a-HfO2 (6.7 OH/nm²), tetrakis(dimethylamido)hafnium adsorbed on a full inhibitor layer of 1-octanethiol (bound by OctSH + OH* → C8H17S* + H2O; 4.2 per nm²), surface cell area 1.19 nm²
functional: transition-state theory on ωB97M-V//r²SCAN+rVV10
remark: not checked against measurements; one patch of a glass that a learned potential made; with estimated vibrations
log10 of the rate coefficient for molecular desorption in s⁻¹ at 150 °C: 11.3
log10 of the rate coefficient for molecular desorption in s⁻¹ at 250 °C: 12.8